According to optB88-vdW//rev-vdW-DF2, the reaction Rh(cod)(Cp)* → Rh(cod)* + (Cp)* on Rh(111) precovered with 7.6 CO per nm² (1.57 nm² cell, cod: 1,5-cyclooctadiene) (remark: the same calculation in rev-vdW-DF2 missed its lab check on clean surfaces' barriers; the path may rise further; any barrier to entering the layer is left out; only an estimate, as no saddle converged) has a transition-state level on the energy profile, with the gas-phase reactant as zero of -2.12 eV.
At the r2SCAN+rVV10//rev-vdW-DF2 level, MoOCl4* → MoOCl3* + Cl* on Mo(321) precovered with 5.4 Al/nm² (1.11 nm² cell) (remark: the same calculation in rev-vdW-DF2 missed its lab check on clean surfaces' barriers) shows a transition-state level on the energy profile, with the gas-phase reactant as zero of -5.61 eV and a ΔE_TS relative to the clean surface (gas-phase reference for both) of 1.92 eV.
At the optB88-vdW//rev-vdW-DF2 level, the dissociation of BH2N(C(CH3)(NCH3))(CH3)* into Me-amd* and BH2* on Co(0001) (Me-amd: N,N'-dimethylacetamidinate) (remark: the same calculation in rev-vdW-DF2 missed its lab check) shows a transition-state level on the energy profile, with the gas-phase reactant as zero of -1.50 eV.
According to rev-vdW-DF2, the reaction Al(C2H5)3* → Al(C2H5)2* + C2H5* on Al/Ni-terminated NiAl(110) precovered with 2.4 dmap per nm² (1.64 nm² cell, dmap: 1-dimethylamino-2-propoxide) (remark: this method missed its lab check on clean surfaces' barriers; the layer has a lower arrangement that the search missed; the saddle has no imaginary mode on a rigid slab; any barrier to entering the layer is left out) has a transition-state level on the energy profile, with the gas-phase reactant as zero of 0.13 eV.
According to rev-vdW-DF2, C2H2* → 2 CH* on Si-terminated Mo3Si(110) with 11.8 nm⁻² of preadsorbed N (1.35 nm² cell) (remark: this method missed its lab check on clean surfaces' barriers; the layer has a lower arrangement that the search missed; the surface itself rearranges; the layer rearranges into a lower form than its reference; may include a further rebuilding of the surface; any barrier to entering the layer is left out) has a transition-state level on the energy profile, with the gas-phase reactant as zero of -0.97 eV.
According to rev-vdW-DF2, the reaction Ni(EtCp)2* → Ni(EtCp)* + (EtCp)* on Ni/Si-terminated NiSi(111) precovered with 3.9 CH3 per nm² (1.54 nm² cell) (remark: this method missed its lab check on clean surfaces' barriers; a lower path may have been missed; any barrier to entering the layer is left out; DFT didn't follow the whole path) has a transition-state level on the energy profile, with the gas-phase reactant as zero of -0.33 eV.
At the rev-vdW-DF2 level, the surface reaction Ru(acac)2(CO)2* -> Ru(acac)(CO)2* + acac* on the (0001) surface of Ru precovered with 3.8 NH per nm² (1.59 nm² cell, acac: acetylacetonate) (remark: this method missed its lab check on clean surfaces' barriers; any barrier to entering the layer is left out; DFT didn't follow the whole path) shows a transition-state level on the energy profile, with the gas-phase reactant as zero of -1.63 eV.
At the RPBE//rev-vdW-DF2 level, Ta(CH3)3Cl2* dissociation to Ta(CH3)3Cl* + Cl* on the (110) face of Al-terminated Al3Ta carrying 5.0 C2H5 per nm² (1.4 nm² cell) (remark: the barrier may be too high, as the path starts above the reactants' lowest state; the layer rearranges into a higher form than its reference, and a lower one may exist) shows a transition-state level on the energy profile, with the gas-phase reactant as zero of 2.01 eV.
According to RPBE//rev-vdW-DF2, Al(C2H5)3(ads) → Al(C2H5)2(ads) + C2H5(ads) on RuAl(100) (Al termination, Cl precoverage 5.6 nm⁻²) (1.07 nm² cell) (remark: the search may have missed a lower arrangement of the layer; any barrier to entering the layer is left out) has a transition-state level on the energy profile, with the gas-phase reactant as zero of 0.09 eV.
At the RPBE//rev-vdW-DF2 level, the reaction Mo((CH3)3CN)2(N(CH3)2)2* → Mo((CH3)3CN)2(N(CH3)2)* + N(CH3)2* on Mo/Si-terminated tetragonal MoSi2(110) (remark: only an estimate, as no saddle converged) shows a transition-state level on the energy profile, with the gas-phase reactant as zero of 0.89 eV.
According to RPBE//rev-vdW-DF2, the reaction Ti(CH3)Cl3* → TiCl3* + CH3* on Al-terminated γ-TiAl(110) precovered with 3.7 CH3CH(CH2)CH3 per nm² (1.37 nm² cell) (remark: the saddle has no imaginary mode on a rigid slab; the layer rearranges into a higher form than its reference, and a lower one may exist; may include a further rebuilding of the surface; any barrier to entering the layer is left out) has a transition-state level on the energy profile, with the gas-phase reactant as zero of 2.64 eV.
At the r2SCAN+rVV10//rev-vdW-DF2 level, the reaction Ir(C2H4)2(acac)* → Ir(CH3C(O)CC(CH3)O)(C2H4)2* + H* on Ir(211) precovered with 2.2 B per nm² (1.82 nm² cell, acac: acetylacetonate) (remark: the same calculation in rev-vdW-DF2 missed its lab check on clean surfaces' barriers) shows a transition-state level on the energy profile, with the gas-phase reactant as zero of -3.16 eV and a ΔE_TS relative to the clean surface (gas-phase reference for both) of -0.17 eV.
According to optB88-vdW//rev-vdW-DF2, the reaction TiCpCl3* → Ti(cyclo[CCHCHCHCH])Cl3* + H* on Al-terminated Al3Ti(110) precovered with 2.9 CH3CH(CH2)CH3 per nm² (1.4 nm² cell) (remark: the same calculation in rev-vdW-DF2 missed its lab check on clean surfaces' barriers; the layer rearranges into a higher form than its reference, and a lower one may exist; the search may have missed a lower arrangement of the layer; any barrier to entering the layer is left out) has a transition-state level on the energy profile, with the gas-phase reactant as zero of 0.12 eV.
According to rev-vdW-DF2, the reaction Si2H6* → SiH3SiH2* + H* on Si-terminated PtSi(011) (axes b < a < c) precovered with 4.4 PF3 per nm² (1.58 nm² cell) (remark: this method missed its lab check on clean surfaces' barriers; the layer has a lower arrangement that the search missed; the barrier may be too high, as the path starts above the reactants' lowest state; counts from the reactant's rearranged layer; the top may be too high, as its layer is in a higher form than the reactant's; the search may have missed a lower arrangement of the layer) has a transition-state level on the energy profile, with the gas-phase reactant as zero of 1.12 eV and a ΔE_TS relative to the clean surface (gas-phase reference for both) of 1.22 eV.
According to RPBE//rev-vdW-DF2, SiF2I2(ads) → SiFI2(ads) + F(ads) on C54-TiSi2(131) (Si/Ti termination, a < b < c) (remark: it probably has a faster way to split; only an estimate, as no saddle converged; a reactant or product has no intact minimum) has a transition-state level on the energy profile, with the gas-phase reactant as zero of 0.06 eV.
According to RPBE//rev-vdW-DF2, the reaction Co(CH2CHCH2)(CO)3* → Co(CO)3* + CH2CHCH2* on Co/Si-terminated CoSi(100) precovered with 2.6 CH2CHCH2 per nm² (1.56 nm² cell) (remark: any barrier to entering the layer is left out) has a transition-state level on the energy profile, with the gas-phase reactant as zero of 2.29 eV.